DFT results

monoclinic Cd3 Mg1 S2 Te2 (space group Cm) by PET-MAD-S 1.6+D3(BJ) (machine-learned potential) (remark: without LO-TO splitting) => highest phonon wavenumber at q = 0 (without LO–TO splitting) 342 cm^-1
rhombohedral Cd3 S2 Se3 Zn2 (space group R3m) by GGA-PBEsol (remark: without LO-TO splitting) => highest phonon wavenumber at q = 0 (without LO–TO splitting) 317 cm^-1
monoclinic S6 Y5 (space group C2/m) by MACE-MPA-0 (machine-learned potential) (remark: without LO-TO splitting) => highest phonon wavenumber at q = 0 (without LO–TO splitting) 291 cm^-1
orthorhombic Co2 Fe2 Mn1 (space group Fmmm) by MACE-MPA-0 (machine-learned potential) (remark: without LO-TO splitting) => highest phonon wavenumber at q = 0 (without LO–TO splitting) 252 cm^-1
tetragonal Al1 Pd2 Pt1 (space group I4/mcm) by GGA-PBEsol (remark: without LO-TO splitting) => highest phonon wavenumber at q = 0 (without LO–TO splitting) 312 cm^-1
orthorhombic Co5 V1 (space group Cmmm) by MEAM (force field) (remark: without LO-TO splitting) => highest phonon wavenumber at q = 0 (without LO–TO splitting) 235 cm^-1
orthorhombic Al2 As1 In3 P4 (space group Imm2) by GGA-PBEsol (remark: without LO-TO splitting) => highest phonon wavenumber at q = 0 (without LO–TO splitting) 416 cm^-1
tetragonal Ge1 Mn1 Sc1 (space group I4/mmm) by PET-OMat-S (machine-learned potential) (remark: without LO-TO splitting) => highest phonon wavenumber at q = 0 (without LO–TO splitting) 273 cm^-1
tetragonal Ag4 Hf1 Zn5 (space group P4/mmm) by GGA-PBEsol (remark: without LO-TO splitting) => highest phonon wavenumber at q = 0 (without LO–TO splitting) 183 cm^-1
orthorhombic Al6 Co5 Ru1 (space group Cmmm) by GGA-PBEsol (remark: without LO-TO splitting) => highest phonon wavenumber at q = 0 (without LO–TO splitting) 423 cm^-1
monoclinic Co7 Ir1 Ni2 (space group C2/m) by MACE-MPA-0 (machine-learned potential) (remark: without LO-TO splitting) => highest phonon wavenumber at q = 0 (without LO–TO splitting) 252 cm^-1
hexagonal Al3 Ni1 Ta2 (space group P6₃/mmc) by PET-OMat-S (machine-learned potential) (remark: without LO-TO splitting) => highest phonon wavenumber at q = 0 (without LO–TO splitting) 532 cm^-1
Ti8Al (space group I4/mmm) by GGA-PBEsol (remark: without LO-TO splitting) => highest phonon wavenumber at q = 0 (without LO–TO splitting) 302 cm^-1
rhombohedral Ag8 La1 Te6 (space group R3̄) by MACE-MPA-0 (machine-learned potential) (remark: without LO-TO splitting) => highest phonon wavenumber at q = 0 (without LO–TO splitting) 141 cm^-1
orthorhombic Al2 Au6 Cu1 (space group Fmmm) by EAM (force field) (remark: doubtful: it relaxed to a cell whose proportions differ from the given one's by over 8%; without LO-TO splitting) => highest phonon wavenumber at q = 0 (without LO–TO splitting) 236 cm^-1
LiLuTe2 (space group R-3m) by GGA-PBEsol (remark: without LO-TO splitting) => highest phonon wavenumber at q = 0 (without LO–TO splitting) 220 cm^-1